PET-OMat-S (machine-learned potential) gives Ba2CoPtN [P4/mmm, no. 123] (remark: not the ground state) a second-order elastic constant C44 of 15.64 GPa, a Voigt-Reuss-Hill Poisson ratio ν_VRH of 0.307, a polycrystalline longitudinal sound velocity of 3.695 km/s, a shear sound speed (polycrystalline) of 1.950 km/s and an elastic Debye temperature θD of 227.1 K.
GFN1-xTB (tight binding) gives 3R-NbS2 (remark: doubtful: it relaxed to a cell whose proportions differ from the given one's by over 8%) a second-order elastic constant C44 of -18.64 GPa.
PET-OMat-S (machine-learned potential) predicts that WNi4Al3 [I4/mmm, no. 139] has a second-order elastic constant C44 of 97.67 GPa, a Voigt-Reuss-Hill Poisson ratio ν_VRH of 0.326, a polycrystalline longitudinal sound velocity of 5.682 km/s, a shear sound speed (polycrystalline) of 2.889 km/s and an elastic Debye temperature θD of 414.4 K.
GGA-PBEsol predicts that Hg2Cd2SeTe3 [P3m1, no. 156] has a second-order elastic constant C44 of 11.19 GPa, a Voigt-Reuss-Hill Poisson ratio ν_VRH of 0.359, a polycrystalline longitudinal sound velocity of 2.979 km/s, a shear sound speed (polycrystalline) of 1.397 km/s and an elastic Debye temperature θD of 145.9 K.